Computed values

Task: estimate the PBEsol on HSE06 geometries result for Cu$_{Hf}$ in HZO (HfZrO$_{4}$) (Pc, No. 7) (polar orthorhombic phase, Hf and Zr in alternate (001) planes, charge +1, spin 2, about C1 symmetry, nucleus: O with 1 Cu at 1.94 Å and 2 Zr at 2.04 to 2.16 Å, 1.94 Å from the atom with the most spin) (remark: this charge is never the stable one; a lower, rearranged state exists; not a gapped ground state in this method).
Answer: isotropic hyperfine parameter a for ¹⁷O -11.9 MHz, uniaxial hyperfine constant b of the oxygen-17 nucleus (A∥ = a + 2b) -7.90 MHz, ¹⁷O nuclear quadrupole coupling e²Qq/h -4.68 MHz and integrated spin magnetization in the atom's Voronoi volume 0.261 electrons

Q: What does HSE06 give for N on O's site next to interstitial H in alpha-quartz SiO2 (P3221) (charge +1, spin 1/2, about C1 symmetry, nucleus: O with 2 Si at 1.59 to 1.63 Å, 2.64 Å from the atom with the most spin)?
A: The isotropic hyperfine parameter a for ¹⁷O is -9.25 MHz, the uniaxial hyperfine constant b of the oxygen-17 nucleus (A∥ = a + 2b) is -6.39 MHz, the ¹⁷O nuclear quadrupole coupling e²Qq/h is -5.04 MHz, the asymmetry parameter η is 0.17, the integrated spin magnetization in the atom's Voronoi volume is 0.034 electrons and the site-projected net spin of s character (PAW sphere) is 0.001 electrons.

Task: estimate the DD-PBE0 on HSE06 geometries result for Fe$_{Al}$ in alpha-aluminum oxide (R$\bar{3}$c, No. 167) (charge +1, spin 1, about C1 symmetry, nucleus: O with 3 Al at 1.88 to 2.01 Å and 1 Fe at 1.92 Å, 1.92 Å from the atom with the most spin).
Answer: isotropic hyperfine parameter a for ¹⁷O 0.34 MHz, uniaxial hyperfine constant b of the oxygen-17 nucleus (A∥ = a + 2b) 3.98 MHz, ¹⁷O nuclear quadrupole coupling e²Qq/h -4.15 MHz and integrated spin magnetization in the atom's Voronoi volume -0.034 electrons

Q: What does DD-PBE0 on HSE06 geometries give for N on O's site next to Si on Hf's site in monoclinic HfO2 (P21/c) (charge +2, spin 1/2, on the O site with 3 Hf at a mean 2.08 Å, about C1 symmetry, nucleus: O with 3 Hf at 2.04 to 2.13 Å, 2.66 Å from the atom with the most spin)?
A: The isotropic hyperfine parameter a for ¹⁷O is -2.87 MHz, the uniaxial hyperfine constant b of the oxygen-17 nucleus (A∥ = a + 2b) is -2.02 MHz, the ¹⁷O nuclear quadrupole coupling e²Qq/h is 1.01 MHz and the integrated spin magnetization in the atom's Voronoi volume is 0.010 electrons.